First-principles data

[HISS] monoclinic HfO₂ (P2₁/c), Taᵢ, spin magnetic moments of 0 and 1 μB in charge states +5 and +4, respectively (remark: the same atoms are lower as another defect; an unsure charge correction; such values missed their lab check): Eem for electron capture at q = +5 (vertical, if radiative) = 2.87 eV, E_opt (vertical), electron photoionization to the conduction band from charge +4 = 4.89 eV
[DD-r2SCAN] alpha-quartz SiO₂ (P3₂21), P(O), total magnetic moment 1 μB for q = +2 and 2 μB for q = +1, metastable configuration at q = +2 (remark: it has rearranged away from the named sites; the spin is unsure; such values missed their lab check): Eem for electron capture at q = +2 (vertical, if radiative) = 4.35 eV, E_opt (vertical), electron photoionization to the conduction band from charge +1 = 10.21 eV, vertical emission energy for radiative capture of a hole by the defect in charge state +1 = 0.37 eV, vertical absorption energy for exciting a valence band electron to the defect at charge +2 = 6.23 eV